- LiCdInSe3 (P1): r2SCAN+D3(BJ)-ATM volume 26.6 Å³ per atom
- Sc3InAlN5 (I4mm): DFT (PBEsol) volume 11.0 Å³ per atom
- Ta3NbSb4O4 (P1): DFT (PBEsol) volume 17.5 Å³ per atom
- RhPtAl2 (Fm-3m): r2SCAN meta-GGA volume 13.8 Å³ per atom
- Nd2BiO2 (I4/mmm): HSEsol volume 21.9 Å³ per atom
- Ti3TaRu4 (P4/mmm): DFT (PBEsol) volume 14.5 Å³ per atom
- Co2PtAl3 (P4/mmm): DFT (PBEsol) volume 12.3 Å³ per atom
- BaScPd2Ga2 (P-3m1): r2SCAN+SOC volume 22.1 Å³ per atom
- BAl6Sb6As (R3m): B3LYP volume 27.7 Å³ per atom
- YRhF6 (R-3): WC volume 15.8 Å³ per atom
- Al2TeSe4 (I4/m), -3% uniaxial strain along [110]: DFT (PBEsol) volume 24.6 Å³ per atom
- CaNiPN (P4/nmm): DFT-LDA volume 12.9 Å³ per atom